Calculations on the Cu2 Ni13 V3 (010) surface (No. 65) with r2SCAN meta-GGA yield a surface energy γ of 2.11 J/m².
Calculations on the B1 Fe4 Pd4 (211) surface (No. 139) with r2SCAN meta-GGA yield a surface energy γ of 1.68 J/m².
With r2SCAN meta-GGA, we obtain for the Al6 La4 O18 Sr2 (001) surface (No. 6) a surface energy γ of 1.14 J/m².
Calculations on the Hf2 N2 O1 (111) surface (No. 1) with r2SCAN meta-GGA yield a surface energy γ of 1.52 J/m².
Calculations on the Pt1 Rb2 Te2 (110) surface (No. 71) with r2SCAN+rVV10 yield a surface energy γ of 0.30 J/m².
Calculations on the I6 Mg2 Sn1 (10-12) surface (No. 162) with r2SCAN+rVV10 yield a surface energy γ of 0.20 J/m².
Calculations on the (121) surface of NiGa2O4 (Imma) with r2SCAN meta-GGA yield a surface energy γ of 1.65 J/m².
Calculations on the (111) surface of Sc3Se4 (Cmmm) with r2SCAN meta-GGA yield a surface energy γ of 0.64 J/m².
Calculations on the Ni5 Sc3 Sn5 Zr2 (071) surface (No. 44) (spin polarization neglected) with r2SCAN meta-GGA yield a surface energy γ of 1.63 J/m².
With r2SCAN meta-GGA, we obtain for the Hf1 O18 V11 (02-1) surface (No. 1) a surface energy γ of 1.43 J/m².
Calculations on the In2 Se4 Si1 (013) surface (No. 23) with r2SCAN+rVV10 yield a surface energy γ of 0.26 J/m².
With r2SCAN meta-GGA, we obtain for the (101) surface of Cs2SrI4 (Pbam) a surface energy γ of 0.16 J/m².
With r2SCAN meta-GGA, we obtain for the (11-24) surface of Ba2GaNbO6 (P63/mmc) a surface energy γ of 1.15 J/m².
With r2SCAN meta-GGA, we obtain for the (112) surface of CaCo2Pt2 (I4/mmm) a surface energy γ of 1.05 J/m².
With r2SCAN meta-GGA, we obtain for the Al1 F6 Li1 Sr1 (10-10) surface (No. 163) a surface energy γ of 0.56 J/m².
With r2SCAN meta-GGA, we obtain for the (010) surface of Ba2IrO4 (C2) a surface energy γ of 0.66 J/m².